First-principles data

crystal & system & theory & remark & peak energy of the O K-edge absorption (5th of 5 peaks) [eV] \\
\hline
amorphous InGaZnO4 & O atom (neighbours Ga at 2.03 Å (which has 5 O), In at 2.04 Å (4 O), In at 2.22 Å (6 O); 2.34 Å from the defect) at an O vacancy (charge +2; the missing O was bonded to 2 In and 1 Ga; nearest metals In at 2.3 Å, In at 2.5 Å, Ga at 3.0 Å, In at 3.2 Å and Ga at 3.4 Å), 1 eV broadening, energy scale calibrated to ZnO's measured peak & LAK with a full core hole on r2SCAN geometries & such values missed their lab check; a learned potential made the glass & 542.7 \\